DFT results

DFT (LDA) predicts that a neutral Se vacancy (VSe) in SnZrS3Se (Cm, monoclinic) (supercell size: 36 atoms) has a computed gap between filled and empty levels of 0.000 eV.

PBEsol+U predicts that a neutral Mg vacancy (VMg) (site 1 of 2) in CuIrMg2O6 (R3, rhombohedral) (supercell size: 40 atoms) has a density of states within about 0.4 eV of the Fermi level of 0.591 states/eV per atom.

DFT-HSE06 predicts that a (100) film of Ir8Rh (about 8 Å thick ({110} on the underlying cubic axes), with Au for the outermost Ir) has a work function of 5.28 eV.

WC gives AlRu3Nb2(110) surface (P4/mmm, tetragonal) (8.8 Å thick film) (remark: doubtful) a density of states within about 0.2 eV of the Fermi level of 0.529 states/eV per atom.